Simulation summary

indium gallium oxide (amorphous, 1 In per 2 Ga), O atom (bonded to 3 Ga; 3.34 Å from the defect) at interstitial H (charge -1; as a hydroxyl; nearest metals Ga at 2.5 Å, Ga at 2.6 Å, In at 2.9 Å, In at 3.1 Å and Ga at 3.3 Å) / r²SCAN (remark: such values missed their lab check; a learned potential made the glass; it may ionize in a larger cell; metals trap two of the electrons, and in HSE06 such forms are almost never as stable as charge +1) / C_Q(¹⁷O): 4.60 MHz / asymmetry parameter of the nuclear quadrupole interaction: 0.79